RPBE ΔSCF on r²SCAN+rVV10 geometries run on adsorbate-free Cu (100) facet, surface Cu atom (bonded to 8 Cu, and to Xe of the adsorbate; level with the adsorbate-free surface's top heavy atom) beside reacted XeF2 (split into Xe (on Cu) and 2 × F (on Cu)), coverage 0.99 per nm² (remark: its lab check passed, but had no case like this; other products may be lower) finished: Cu 2p3/2 core-level binding energy (CLBE, Fermi-level reference, aligned to one measured peak) = 932.51 eV, Cu 2p3/2 binding energy shift relative to the substrate peak = -0.30 eV